First-principles data

tetragonal MgTiNi2Bi2 (space group I-42d)
functional: r2SCAN
remark: signs depend on the cell's orientation
piezoelectric constant e14: -0.29 C/m²
piezoelectric constant e36: -0.26 C/m²

triclinic PdSe6Br2 (space group P-1), at 600 kelvin
functional: r2SCAN+rVV10
a-axis lattice thermal conductivity: 0.37 W/mK
phonon thermal conductivity along b: 0.65 W/mK
c-axis lattice thermal conductivity: 0.72 W/mK

rhombohedral Pb9(ClO4)2F16 (space group R-3)
functional: r2SCAN and r2SCAN+rVV10
total (electronic + ionic) dielectric constant: 21.5

rhombohedral Ca3SiO5 (space group R3m), at 600 K
functional: r2SCAN
median mean free path (MFP) of heat-conducting phonons: 4.4 nm
median heat-carrier speed: 3.7 km s⁻¹
median phonon lifetime (heat-carrying modes): 1.1 ps

rhombohedral Bi2MgZrO6 (space group R3)
functional: r2SCAN
rms displacement of O along c at 298 K: 0.096 Å
298 K rms displacement ⟨u_⊥c²⟩^(1/2) of oxygen atoms: 0.097 Å

Zn2GaTaN4 (space group Pmn21)
functional: r2SCAN
constant-volume specific heat (Cv, 298 K): 0.339 kJ/(kg K)

triclinic ZnAl2Te2Se2 (space group P1), at 300 kelvin
functional: r2SCAN+rVV10
lattice contribution to the thermal conductivity along a within one grain of size 100 nm: 3.4 W/mK
κL along b in a single 100 nm grain: 3.6 W/mK
phonon thermal conductivity in the c direction inside one 100 nm grain: 4.1 W/mK

trigonal Ca10(AsO4)6Se (space group P-3), at 300 kelvin
functional: r2SCAN
phonon frequency below which 50% of the heat is carried for a grain size of 100 nm: 65 1/cm
phonon frequency below which 90% of the heat is carried for a grain size of 100 nm: 212 1/cm

monoclinic Mg2MnN2 (space group C2/m), at 300 kelvin
functional: r2SCAN
a-axis lattice thermal conductivity: 14 W/mK
phonon thermal conductivity along b: 14 W/mK
c-axis lattice thermal conductivity: 11 W/mK

orthorhombic Ba3CaS4 (space group Cmmm)
functional: r2SCAN+rVV10
vibrational free energy at 50 K: 26 meV atom⁻¹
vibrational free energy at 100 K: 21 meV atom⁻¹
vibrational free energy at 200 K: -1 meV atom⁻¹
vibrational free energy at 298 K: -34 meV atom⁻¹
vibrational free energy at 600 K: -179 meV atom⁻¹
vibrational free energy at 1000 K: -432 meV atom⁻¹

Ba2TiOF6 (space group Cc), at 300 K
functional: r2SCAN
cubic-to-harmonic force ratio in percent at classical thermal displacements: 19
four-phonon share of heat-carrying phonon scattering in per cent: 10
coherence contribution to lattice thermal conductivity in percent: 26

sulvanite-type Cu3NbS4, at 300 kelvin
functional: r2SCAN
frequency at which the normalised accumulated lattice thermal conductivity reaches 50%: 41 1/cm
frequency at which the normalised accumulated lattice thermal conductivity reaches 90%: 78 1/cm